First-principles data

## copper (Cu) (Fm-3m), substitutional Ru-Cl pair (both on Cu sites), 108-site supercell, pair separation 4.49 Å, lattice-site separation 4.37 Å, 2 common host neighbors
DFT (r2SCAN) results
change in total relaxation volume on association of the two defects: -0.1 Å^3
largest shift in position of any host atom: 0.10 Å
net Bader charge of ruthenium: -0.25 e
minimum Ru-Cu distance: 2.54 Å
off-center displacement of Ru: 0.01 Å
net Bader charge of chlorine: -0.61 e